Calculated properties

Q: What does PBEsol give for GaTiZnZr(100) [I-4m2, No. 119] (8.3 Å film)?
A: The work function is 4.0 eV.